Within transition-state theory on PBEsol with r²SCAN+rVV10's prefactor, a single Co adatom on Au(111) under 1.5% of biaxial tension (remark: not checked against measurements) is found to have a per-path rate constant for hopping in the lowest-barrier direction at 25 °C of 3.9e+10 s⁻¹ and a per-path rate constant for hopping in the lowest-barrier direction at 100 °C of 9.3e+10 s⁻¹.